Simulation summary

## Mn(CO)₄⁺ + CF₃⁻ channel in the electron-impact ion-pair dissociation of gas-phase Mn(CF₃)(CO)₄
B2GP-PLYP-D3(BJ)//ωB97X-D3(BJ) results
remark: not checked against measurements; a ground state's spin is unsure
thermodynamic threshold (T = 0 K): 9.00 eV

## reaction Ti(N(CH3)2)3(Cp)* → Ti(N(CH3)2)2(Cp)* + N(CH3)2* on N/Ti-terminated TiN(100)
harmonic transition-state theory on RPBE//rev-vdW-DF2 results
remark: the reactant is unbound in this method, so this means little
log10 of the rate constant of the forward reaction in s⁻¹ at 200 °C: 0.7
log10 of the rate constant of the forward reaction in s⁻¹ at 300 °C: 2.8
log10 of the rate constant of the forward reaction in s⁻¹ at 400 °C: 4.3